Q: What does r2SCAN give for triclinic NbRh4Pt2 (space group P1, no. 1)?
A: The density of electronic states at ε_F is 1.15 per eV per atom.